Computed values

Crystal  Symmetry  System  Method  Remark  Result
oxidation of the Ga–P bond in Ga(OH)₂(H₂O)-PH₂ (a cluster model of GaP) by aqueous H₂O₂ in the presence of H₃O⁺  -  extra explicit H2O: 3, etchant: 1 M and preassociated, oxidation: multistep  ωB97M-V/SMD//B3LYP-D4  this method missed its lab check; includes the metal's uptake of water; the metal may hold too few waters  electronic energy of the fourth transition state relative to the separated reactants (2 H transfers) -397.9 kJ/mol; electronic energy of the fourth intermediate relative to the separated reactants (with the bond whole and a new group other than water on the metal after the oxidant has split) -416.3 kJ/mol; electronic energy change from the separated reactants to the fifth transition state (gallium–phosphorus bond cleavage) -407.2 kJ/mol; electronic energy change from the isolated reactants to the product complex -438.5 kJ/mol
an isolated pair of neutral Rb and Hf atoms  -  lowest electronic state found, head-on collision, by centre-of-mass energy  scalar-relativistic Hartree-Fock  not checked against measurements; lacks spin-orbit coupling, which matters here  minimum interatomic separation R_min in a collision at 1 eV 2.773 angstrom; minimum interatomic separation R_min in a collision at 3 eV 2.320 angstrom; minimum interatomic separation R_min in a collision at 10 eV 1.892 angstrom; minimum interatomic separation R_min in a collision at 30 eV 1.549 angstrom; minimum interatomic separation R_min in a collision at 100 eV 1.208 angstrom
HfO2/nitrided SiO2 on Si(001)  -  O atom (bonded to 2 Si at 1.66 to 1.87 Å with an angle of 118°; 2.8 Å from the defect's centre; 1.3 Å into the amorphous SiO2 from the Si/SiO2 interface at the channel's upper face) at a Si dangling bond (backed by three Si) (charge -1; 0.5 Å into the Si from the Si/SiO2 interface at the channel's upper face) in a stack  r²SCAN ΔSCF on HSE06 geometries  atoms' shifts narrowly missed their lab check; one small model of the interface  O 1s core-level shift relative to the mean binding energy inside the defect-free amorphous SiO₂ on the channel's upper face -2.50 eV
gaseous Ru(allyl)I  -  name: (allyl)iodoruthenium  B2GP-PLYP-D3(BJ)//ωB97X-D3(BJ)  the singlet is spin-contaminated, so the true gap is probably about twice this  electronic energy difference (singlet minus triplet) 0.37 eV
amorphous In-Ga-Zn oxide (In:Ga:Zn = 10:1:1)  -  In atom (bonded to 6 O; to 5 O without the defect; 2.80 Å from the defect) at interstitial H (charge -1; as a hydroxyl; nearest metals Ga at 2.4 Å, In at 2.8 Å, In at 3.0 Å, In at 3.1 Å and In at 3.1 Å)  LAK on r²SCAN geometries  such values missed their lab check, which had only other elements; a learned potential made the glass; metals trap two of the electrons, and in HSE06 such forms are almost never as stable as charge +1; includes a lasting rearrangement of the glass  C_Q(¹¹⁵In) 400 MHz
amorphous 2:3:1 indium-gallium-zinc oxide  -  O atom (neighbours Ga at 1.85 Å (which has 4 O), Ga at 1.91 Å (4 O), In at 2.29 Å (5 O); 1.82 Å from the defect) at an O vacancy (charge +2; the missing O was bonded to 1 In, 2 Ga and 1 Zn; nearest metals Ga at 1.9 Å, Ga at 2.2 Å, Zn at 2.3 Å, In at 2.7 Å and Ga at 3.0 Å)  HSE06 ΔSCF on r²SCAN geometries  not checked against measurements; a learned potential made the glass; without the cell's charged background, about 0.2 eV higher per unit of positive charge  O 1s core-level binding energy shift relative to the O average in the defect-free film 0.83 eV
hydroxylated α-cristobalite SiO₂(101) (single silanols, 4.9 OH/nm²)  -  Mo atom (in Cl3H2MoO2; bonded to 2 O and 3 Cl, and to O of the surface) of the adsorbed product of the step O-MoOCl3* + H2O → O-MoCl3(OH)2* (earlier: MoOCl4 binds at O-H and loses Cl as HCl), adsorbed at an areal density of 0.61/nm²  r²SCAN on r²SCAN+rVV10 geometries  the product may have lower forms  atoms-in-molecules (AIM) charge on Mo in the ground state 2.62 e
Cl-terminated Si(100)-(2×1) (one Cl per dimer atom)  -  one impact of a neutral 50 eV Ar atom, incident at 75° from the normal, on a line that passes 0.97 Å from Cl 1.9 Å above the top and 0.70 Å from Cl 1.9 Å above the top, slab at 0 K, depths below the host's highest atom, negative above it  r²SCAN molecular dynamics  one trajectory, not a mean  instantaneous depth of the bombarding particle 118.4 fs into the trajectory -5.82 angstrom
reaction Ti(CH3CH(CH3)O)4(NH3)* → Ti(CH3CH(CH3)O)4(NH2)* + H* on N/Ti-terminated TiN(100)  -  -  r²SCAN+rVV10//rev-vdW-DF2  the same calculation in rev-vdW-DF2 missed its lab check; the barrier may be too low, as DFT didn't follow the whole path  ETS − EIS, with the adsorbed reactant as initial state 2.48 eV
subsurface interstitial S under the Al-terminated RuAl(100) surface  -  1.4 S atoms/nm², most stable site up to 2.15 Å deep  rev-vdW-DF2  a host atom moved far off its site; metastable, as a structure with a displaced host atom lies over 1 eV lower  frozen-host frequency of the lowest-lying of the three vibrational modes of the sulfur atom 182 cm-1; ν_mid(S) (middle of 3 modes, fixed host) 261 cm-1; S vibrational frequency (highest of three modes, frozen lattice) 467 cm-1
substitutional Cl on the Co sublattice at the Σ5 (310)/[001] STGB in fluorite CoSi₂  -  most stable solute configuration, Γ = 1/0.89 atoms/nm²  r2SCAN  -  r_min(Cl–Si) measured from the solute 2.31 angstrom; r_min(Cl–Co) measured from the solute 2.32 angstrom; q_Bader of the Cl solute -0.75 e; V_Vor(Cl solute) 15.9 Å3
gas-phase dissociative electron attachment e⁻ + GeMe3(NHtBu) → GeMe3⁻ + NHtBu  -  -  r²SCAN-D4//ωB97X-D3(BJ)  not checked against measurements  thermodynamic threshold (T = 0 K) 2.11 eV
bare monoclinic HfO₂(1̄11) slab  -  one impact of a neutral 25 eV Ar atom, incident along the normal, aimed at a point 0.1 Å from the highest atom, which is O, on a line that passes 0.10 Å from O at the top and 1.82 Å from Hf 0.9 Å below the top, slab at 0 K  r²SCAN molecular dynamics  not checked against measurements; one trajectory, not a mean  outgoing kinetic energy of the scattered argon projectile 0.46 eV; E_f/Ei of the scattered Ar 1.9 %; exit angle of the scattered Ar from the surface normal 26 °; angular deflection of the scattered argon from its initial direction 154 °
non-crystalline Ga₂O₃  -  Ga atom (bonded to 5 O; to 4 O without the defect; 3.91 Å from the defect) at an O vacancy (charge 0; the missing O was bonded to 3 Ga; nearest metals Ga at 1.7 Å, Ga at 1.9 Å, Ga at 3.1 Å, Ga at 3.2 Å and Ga at 3.7 Å)  r2SCAN  not checked against measurements; a learned potential made the glass; includes a lasting rearrangement of the glass; with the core hole its sign may differ  initial-state Ga 1s core-level binding energy shift relative to the Ga average in the defect-free film 0.17 eV; initial-state chemical shift of the Ga 1s XPS binding energy from the same atom's defect-free value -0.07 eV
appearance of H⁺ from gaseous SnHBr₂ under electron impact (co-products: SnBr₂ + 2 e⁻)  -  -  r²SCAN-D4//ωB97X-D3(BJ)  not checked against measurements  thermodynamic threshold (T = 0 K) 14.79 eV
alpha-Al₂O₃  R3̄c  Ca replacing Al, net charge -1 e  PBEsol  -  d(Ca–O) for the 3 closest O atoms 2.06 angstrom; longitudinal force constant ΦL(Ca–O) for the 3 O atoms nearest to Ca 11.6 eV/Å²; Ca–O distance (4th to 6th nearest O atoms) 2.28 angstrom; radial spring constant between calcium and the 4th to 6th closest oxygen atoms 3.2 eV/Å²
hydrogenated amorphous silicon nitride (SiN:H) with 20% H (modelled as Si44N62H26)  -  reaction Si-N + HBr → Si-Br + H-N of one molecule with one Si-N bond, at one 1.74 Å bond picked for a low transition state, with the attacked Si bonded to 4 N, and the leaving N to 1 H and 2 Si at angles of 115° and 124° to the bond, in the product  r²SCAN+rVV10  the glass is a bond-switching model; the molecule falls apart with no barrier; the attacked bond doesn't fully break  Bader charge on the attacked Si atom 2.96 e; AIM charge on the departing nitrogen atom -1.71 e; Bader effective charge of the Br atom originating from the molecule -0.66 e; net atomic charge of the transferred H from Bader analysis 0.47 e
amorphous InGaZnO4  -  Zn atom (bonded to 5 O at 1.97 to 2.20 Å), defect-free, quenched sample 3  r²SCAN with semicore states  such values missed their lab check; a learned potential made the glass; the sign means little, as η is near 1  zinc-67 quadrupolar coupling C_Q 11.4 MHz
InAs (F-43m) at 6.25% Ge occupancy of the As site (1.1×10²¹ Ge atoms per cm³)  -  periodically arranged neutral impurities, cell dimensions from r2SCAN+rVV10 for the undoped crystal, no spin-orbit interaction  TASK on r²SCAN geometries  not checked against measurements  valence band maximum relative to the Fermi level in the undoped crystal with the same hole density and a uniform neutralising background 0.290 eV
gas-phase dissociative ionization e⁻ + Ru(acac)2(CO)2 → Ru(acac)(CO)2 + acac⁺ (rearranged) + 2 e⁻  -  acac: acetylacetonato  PBE0-D3(BJ)//ωB97X-D3(BJ)  not checked against measurements  thermodynamic threshold (T = 0 K) 11.42 eV
Ge-substituted ZrO₂ with the tetragonal P42/nmc structure and an Ge cation fraction of 6.25%  -  film constrained in plane to the (111) net of the polar phase, biaxially strained by -1%, own lowest-energy orientation, alloy modeled by one Zr₃₀Ge₂O₆₄ SQS  PBEsol  not checked against measurements  direction-averaged optical permittivity 5.49
gaseous LuCl2⁺  -  singlet, cation of: lutetium dichloride  ωB97X-D3(BJ)  -  vibrational wavenumber in the harmonic approximation (mode 1 out of 3, lowest first) 83 cm-1; vibrational wavenumber in the harmonic approximation (mode 2 out of 3, lowest first) 414 cm-1; vibrational wavenumber in the harmonic approximation (mode 3 out of 3, lowest first) 418 cm-1
interstitial O in a stack of orthorhombic Hf0.5Zr0.5O2 between W(001) electrodes with 6.0 more O per nm²  -  in the outermost atomic layer of the electrode at interface 2, areal density 7.5×10¹³ cm⁻²  r2SCAN  one site in one model  shortest bond distance from the O atom, to a neighboring W 1.95 angstrom; charge state of the O atom by Bader charge partitioning -1.25 e
bilayer of α-In2Se3-type In2S3 (fourfold side up) on α-In2Se3-type In2S3 (fourfold side down) in AbBcA BcAaB stacking  -  anion positions in capital letters, lowest atomic plane first  rev-vdW-DF2 with spin-orbit coupling  not checked against measurements  valence band maximum with respect to the top-side vacuum level, at 0.41 of the Γ→K distance -5.614 eV; wavefunction weight on layer 1 from the bottom at the valence band edge Ev 50 %; wavefunction weight on layer 2 from the bottom at the valence band edge Ev 50 %; zone-center conduction-band minimum (CBM) measured from the upper-surface vacuum level -4.752 eV; projected weight of the lowest-energy conduction band state on layer 1 from the bottom 50 %; projected weight of the lowest-energy conduction band state on layer 2 from the bottom 50 %